Calculated properties

## Zn3MnSe4 [P-43m], at 300 K
DFT (r2SCAN) results
median free path of the heat carriers: 120 nm
median velocity of the phonons responsible for heat conduction: 1.9 km s⁻¹
median lifetime of the phonons responsible for heat conduction: 61 ps

## tau4-Al3FeSi2 [Pbcn], T = 300 K
DFT (r2SCAN) results
median free path of the heat carriers: 39 nm
median velocity of the phonons responsible for heat conduction: 4.4 km s⁻¹
median lifetime of the phonons responsible for heat conduction: 7.5 ps

## Fe2CuAgO4 [P-6m2], T = 600 K
r2SCAN+U results
median free path of the heat carriers: 23 nm
median velocity of the phonons responsible for heat conduction: 3.5 km s⁻¹
median lifetime of the phonons responsible for heat conduction: 5.8 ps

## SnZrBa2O6 [Fm-3m], T = 600 K
DFT (r2SCAN) results
median free path of the heat carriers: 5.3 nm
median velocity of the phonons responsible for heat conduction: 3.3 km s⁻¹
median lifetime of the phonons responsible for heat conduction: 2.4 ps

## ZnBaTe2O7 [Ama2], T = 600 K
DFT (r2SCAN) results
median free path of the heat carriers: 11 nm
median velocity of the phonons responsible for heat conduction: 2.4 km s⁻¹
median lifetime of the phonons responsible for heat conduction: 3.7 ps

## Ba3SrF8 [I4/mmm], at 300 K
DFT (r2SCAN) results
median free path of the heat carriers: 57 nm
median velocity of the phonons responsible for heat conduction: 2.3 km s⁻¹
median lifetime of the phonons responsible for heat conduction: 16 ps

## SnTb2S5 [Pbam], T = 300 K
DFT (r2SCAN) results
median free path of the heat carriers: 29 nm
median velocity of the phonons responsible for heat conduction: 2.5 km s⁻¹
median lifetime of the phonons responsible for heat conduction: 12 ps

## ordered Mg0.5Zn0.5O [P3m1], T = 300 K
DFT (r2SCAN) results
median free path of the heat carriers: 85 nm
median velocity of the phonons responsible for heat conduction: 3.3 km s⁻¹
median lifetime of the phonons responsible for heat conduction: 26 ps